Calculated properties

amorphous SiO2 with 4.1 Si-CH3 per nm², C atom (in a molecule with no bond to the surface; bonded to H and 2 C; one of 5 alike) of intact adsorbed PhSH, coverage 0.69 per nm² by r2SCAN ΔSCF on r2SCAN+rVV10 geometries (remark: its lab check passed, but had no case like this; one small patch, and a learned potential made the glass) → core-level C 1s binding energy (from the vacuum level of the adsorbate-free surface, calibrated to one measured line) 289.15 eV
Ge-site-doped SiGe (F-43m) with 8.7×10²⁰ Bi atoms per cm³ (3.7% of that sublattice), non-SOC calculation, ordered alloy host at its undoped r2SCAN lattice constants, periodic neutral impurity array by TASK on r2SCAN geometries (remark: not checked against measurements) → Fermi level above the conduction band edge (undoped host with as many electrons in rigid bands) 0.265 eV, density of states at the Fermi level (undoped host with as many electrons in rigid bands) 5e+21 per eV per cm³
O-vacancy defect with NH added, near the a-Al2O3/a-InGaZnO4 heterointerface, 0.7 Å from interface 2 on the amorphous InGaZnO4 side by HISS (remark: one site in one model; a lower structure may be missing; the passivant doesn't stay bonded at the defect; includes a wider rearrangement of the stack; not checked against measurements) → passivation reaction energy (negative if exothermic) exchanging atoms with N2 molecules and H2 molecules (Fermi level at mid-gap of amorphous InGaZnO4) 0.87 eV, passivation reaction energy (negative if exothermic) from NH3, releasing H2 (Fermi level at mid-gap of amorphous InGaZnO4) 2.10 eV
the reaction MoO(PhMe)* → MoO* + PhMe* on Mo(110) by rev-vdW-DF2 (remark: this method missed its lab check; the saddle has no imaginary mode on a rigid slab) → activation barrier from the adsorbed reactant 0.89 eV
amorphous InGaZnO4 (a-InGaZnO4), O atom (bonded to 2 In and 1 Zn; 3.76 Å from the defect) at an O vacancy (charge 0; the missing O was bonded to 3 In and 1 Zn; nearest metals In at 1.5 Å, In at 2.0 Å, In at 2.4 Å, Zn at 2.5 Å and Zn at 3.1 Å) by HSE06 on r2SCAN geometries (remark: such values missed their lab check; a learned potential made the glass) → quadrupole coupling C_Q of ¹⁷O 5.03 MHz
amorphous indium gallium oxide with an atomic In:Ga ratio of 1:5, Ga atom (neighbours O at 1.88, 1.94, 1.95 and 2.31 Å; nearest metal In at 2.93 Å; 1.95 Å from the defect) with the most spin in its sphere at an O vacancy holding one H (charge 0; as H on metal; the missing O was bonded to 1 In and 2 Ga; nearest metals Ga at 1.9 Å, In at 2.1 Å, Ga at 2.1 Å, Ga at 3.1 Å and Ga at 3.6 Å) by LAK on r2SCAN geometries (remark: a learned potential made the glass; this form is never the stable one in HSE06) → net s spin on the atom (in its PAW sphere) 0.118 electrons, net p spin on the atom (in its PAW sphere) 0.089 electrons, net d spin on the atom (in its PAW sphere) 0.007 electrons
H-precovered 4H-SiC(000-1) surface with bilayer steps, bare only where the reaction needs open sites, reaction SiH2(g) + CH3* → CH2(SiH3)* (insertion in a surface bond) at a surface Si atom at a step's edge, neighbouring Si atom carrying H, lateral cell area 2.62 nm² by rev-vdW-DF2//r2SCAN+rVV10 (remark: not checked against measurements; a structure isn't fully relaxed) → transition-state energy (relative to the separated reactants) 0.40 eV
the gas-phase ion-pair formation e⁻ + Si(SiCl3) → Si⁺ + SiCl3⁻ + e⁻ by B2GP-PLYP-D3(BJ)//ωB97X-D3(BJ) (remark: not checked against measurements) → thermochemical threshold energy at 0 K 7.84 eV
[Fe(C5H7O2)(H2O)4]²⁺(aq), octahedral, sextet, ligand bound by 2 carbonyl O; ligand, in any protonation state: acetylacetonate by B3LYP-D4/C-PCM with no outer waters → shortest bond length from Fe to the ligand's carbonyl O 1.928 Å, longest bond length from Fe to the ligand's carbonyl O 1.950 Å, shortest bond length from Fe to water 2.088 Å, longest bond length from Fe to water 2.105 Å
the gas-phase reaction Al(CH3)3 + Si(OH)(OSiH3)3 → Al(OSi(OSiH3)3)(CH3)2 + CH4, second reactant: a molecular model of a lone silanol; surface modeled: silica by ωB97M-V//ωB97X-D3(BJ) (remark: not checked against measurements) → activation enthalpy at 298 K (from separated reactants, singlet path) -30.4 kJ/mol
the aqueous cleavage of the As-O bond of As(OH)2-OAs(OH)2 (a cluster model of the native oxide of a III-V compound of As) by HF with H3O⁺, 3 further explicit waters, etchant at 1 mol/L, its parts already together, direct path with no adduct by ωB97M-V/C-PCM//B3LYP-D4 (remark: this method missed its lab check; the change with temperature is unreliable) → log10 of the Eyring rate per bond in s⁻¹ (80 °C, 1 mol/L of preassociated etchant) 2.9
one Ag atom on the otherwise adsorbate-free, distorted (100) surface of cubic TaN, before reaction with the surface by PBEsol (remark: the same calculation in r2SCAN+rVV10 missed its lab check; a soft, vacancy-free slab, unlike the real crystal) → binding energy against the free atom (positive if bound) 1.93 eV
beta-trisilicon tetranitride, substitutional B impurity at the Si site adjacent to a substitutional B impurity at the Si site (BSi–BSi), charge -1, spin 1/2, about Cs symmetry, nucleus: B with 4 N at 1.56 to 1.73 Å, part of the defect, 1.73 Å from the atom with the most spin by PBEsol on HSE06 geometries → isotropic ¹¹B hyperfine coupling a -12.8 MHz, axial ¹¹B hyperfine coupling b (A∥ = a + 2b) 1.55 MHz, quadrupole coupling eQVzz/h of ¹¹B 0.62 MHz, net spin on the atom (in its Voronoi cell) -0.007 electrons
zinc-blende SiC (3C, F-43m) with 6.25% Al substitution on the C sublattice (3.0×10²¹ dopants/cm³), non-SOC calculation, ordered array of neutral impurities, host at its undoped r2SCAN lattice constants by r2SCAN (remark: not checked against measurements; its carriers are neither clearly free nor bound; the valence band edge is ill-defined) → calculated mean energy of the lowest minority-spin impurity band in the gap (above the valence band edge) 0.97 eV, calculated bottom of the lowest minority-spin impurity band in the gap (above the valence band edge) 0.77 eV, calculated top of the lowest minority-spin impurity band in the gap (above the valence band edge) 1.48 eV, filling of the lowest minority-spin impurity band in the gap 96 %, share on Al of the lowest minority-spin impurity band in the gap 21 %, share on Al's neighbors of the lowest minority-spin impurity band in the gap 33 %
iridium in No. 225, freestanding [110]-oriented nanowire, 0.82 nm in diameter,, 10-atom repeat unit, axial transport at 300 K by r2SCAN (remark: not checked against measurements; magnetic here, unlike the bulk, perhaps spuriously; functionals differ widely on its moments) → ballistic conductance (Fermi level shifted by -0.2 eV) 12.6 G₀, ballistic conductance (Fermi level shifted by -0.1 eV) 11.9 G₀, ballistic conductance (Fermi level shifted by +0.1 eV) 11.5 G₀, ballistic conductance (Fermi level shifted by +0.2 eV) 11.4 G₀
reaction Ru(dmbd)(CO)3* + O* → Ru(CO)3* + CH3C(CH2)C(CH2)(CH3)O* on Ru(0001), dmbd: 2,3-dimethylbutadiene by rev-vdW-DF2 (remark: this method missed its lab check; a ligand is bound by another atom than usual; only an estimate, as no saddle converged) → activation barrier from the separately adsorbed reactants 2.30 eV
wurtzite GaN with Mg on 16.7% of the cation sites and Zr on 16.7% of the cation sites, (0001) film at -2% biaxial strain, one quasi-random Ga32Mg8Zr8N48 cell, single domain by PBEsol (remark: the same calculation in r2SCAN+rVV10 missed its lab check) → piezoelectric constant d33,f of a clamped film (along its normal) 4.35 pm/V
Te on S's site in free-standing monolayer 1T-PtS2 by r2SCAN+rVV10 → most stable charge with Fermi level in mid gap 0.00 e
O/RhSi(011) with Si termination (MnP-type, b < a < c setting), periodic surface cell of 1.58 square nanometres by RPBE//rev-vdW-DF2 (remark: not checked against measurements) → mean formation energy per adsorbate (0.6 per nm², against O2(g)) -1.93 eV
polar orthorhombic (Pca21) ZrO2 with N on 3.12% of the anion sites and H on 3.12% of the anion sites, fully relaxed Zr32O60N2H2 supercell by r2SCAN (remark: not checked against measurements) → lattice constant a 5.281 Å, lattice constant b 5.072 Å, lattice constant c 5.112 Å
the gas-phase reaction RuCp2 + Si(OH)(NH2)3 → Ru(OSi(NH2)3)Cp + CpH, second reactant: a molecular model of a silanol on nitride; surface modeled: silicon nitride by ωB97X-D3(BJ) → H-C distance (new bond in the second product) 1.11 Å, H-C Mayer bond order (new bond in the second product) 0.92
gaseous bis(bis(trimethylsilyl)amido)tin (Sn(hmds)2), Si atom (bonded to N and 3 C; one of 4 alike), isolated, in vacuum by r2SCAN on r2SCAN+rVV10 geometries → Bader charge of Si (ground state) 2.86 e, Bader charge of Si (with the core hole, counting its charge) 2.19 e, range of the initial-state Si 2p3/2 shifts over the like atoms (highest less lowest) 0.06 eV
bixbyite indium sesquioxide, substitutional K impurity at the In site (KIn), In position of site symmetry S6, defect charge -2, defect density 1E20/cm³, electron-phonon scattering not included by HSE06 (partly with r2SCAN force constants) + T-matrix and Boltzmann transport (remark: the same calculation in r2SCAN missed its lab check on dopants that give free carriers; the defect's scattering is probably a little low) → lattice thermal conductivity at 300 K (with only the defect's force-constant change) 10.5 W/(m K)
gas-phase ion-pair formation e⁻ + SbMe → Sb⁺ + CH3⁻ + e⁻ by ωB97M-V//ωB97X-D3(BJ) (remark: not checked against measurements; an atom's spin-orbit lowering may be too small) → thermochemical threshold energy at 0 K 10.65 eV
diamond-cubic Ge in Fd-3m, Sn on Ge's site, neutral, 1e20 defects/cm³ by PBEsol (partly with r2SCAN force constants) + T-matrix and Boltzmann transport (remark: the same calculation in r2SCAN missed its lab check; the host's gap nearly or wholly closes in this functional) → mean phonon-defect scattering rate from the mass change alone (0.5 THz) 0.0059 ns⁻¹, mean phonon-defect scattering rate from the mass change alone (1 THz) 0.13 ns⁻¹, mean phonon-defect scattering rate from the mass change alone (1.5 THz) 1.7 ns⁻¹, mean phonon-defect scattering rate from the mass change alone (2 THz) 11 ns⁻¹, mean phonon-defect scattering rate from the mass change alone (3 THz) 7.4 ns⁻¹, mean phonon-defect scattering rate from the mass change alone (4 THz) 2.9 ns⁻¹
single gas-phase pair of neutral Si and Y atoms, lowest state found, positive when the dipole vector (− to +) points toward Y by scalar-relativistic r2SCAN → dipole moment (1.1 Å apart) 3.48 D, dipole moment (1.2 Å apart) 3.74 D, dipole moment (1.3 Å apart) 1.82 D, dipole moment (1.4 Å apart) 2.04 D, dipole moment (1.5 Å apart) 2.03 D, dipole moment (1.6 Å apart) 1.60 D
O at an interstitial site in amorphous In-Ga-Zn oxide (In:Ga:Zn = 1:1:2 at. ratio), at a site where it rests at charge 0 as a peroxide ion, with O bonded to Ga at 2.13 Å, Zn at 2.16 Å, In at 2.22 Å, and O bonded to Ga at 1.91 Å, Zn at 2.10 Å, Zn at 2.11 Å by HISS (remark: a learned potential made the glass; not checked against measurements, and a related check on crystals missed; one site in one model; includes a lasting rearrangement of the glass) → transition level below conduction band (0/-2) 1.44 eV, transition level above valence band (0/-2) 1.89 eV
gas-phase dissociative ionization e⁻ + Zn(OH)(iPr-amd) → Zn(OH)⁺ + iPr-amd + 2 e⁻, iPr-amd: N,N'-diisopropylacetamidinato by PBE0-D3(BJ)//ωB97X-D3(BJ) (remark: not checked against measurements) → thermochemical threshold energy at 0 K 12.33 eV
isolated Mo adatom on Cu(100) covered with 0.25 ML of Cl by transition-state theory on PBEsol (remark: not checked against measurements; the added element's arrangement is assumed; the prefactor is assumed, and may be tenfold off) → rate per path of hopping in the easiest direction (25 °C) 450 s⁻¹, rate per path of hopping in the easiest direction (100 °C) 61000 s⁻¹, rate per path of hopping in the easiest direction (250 °C) 1.8e+07 s⁻¹, rate per path of hopping in the easiest direction (400 °C) 4.5e+08 s⁻¹
clean W(110) surface, tetrakis(dimethylamido)hafnium adsorbed on a full inhibitor layer of methanesulfonic acid (bound by MeSO3H → CH3SO3* + ½ H2; 6.1 per nm²), 1.48 nm² periodic slab model by optB88-vdW//r2SCAN+rVV10 (remark: not checked against measurements) → molecular adsorption energy (negative if bound) -0.96 eV
otherwise H-terminated GaN(0001) with one Sc atom substituted at the nearest equivalent top-layer site not bonded to the reaction site, reaction CH3* + H* → CH4(g) (recombinative desorption) at two neighbouring top atoms (Ga-CH3 and Ga-H), θ(H) = 3/4, in-plane cell area 1.05 nm² by transition-state theory on rev-vdW-DF2//r2SCAN+rVV10 (remark: r2SCAN+rVV10 missed its lab check on barriers; the surface rearranged as it relaxed) → log10 of the rate constant of crossing the barrier in s⁻¹ (700 °C) -3.9, log10 of the rate constant of crossing the barrier in s⁻¹ (900 °C) -1.0, log10 of the rate constant of crossing the barrier in s⁻¹ (1100 °C) 1.1
pyrrole adsorbed on bare CoSi2(111), ending in a Si-Co-Si trilayer, coverage 0.91 × 10¹⁴ cm⁻², molecular state by r2SCAN+rVV10 → shortest bond from adsorbate C to surface Si 2.14 Å, largest change in C-C bond length on adsorption 0.056 Å, largest change in C-N bond length on adsorption 0.042 Å, largest change in N-H bond length on adsorption 0.014 Å